Calculated properties

Calculations on a-GaSnZnO_x (Ga:Sn:Zn = 1:2:4) with HSE06 (remark: a learned potential made the glass; not checked against measurements) yield a mean effective mass of electrons of 0.269 m_e.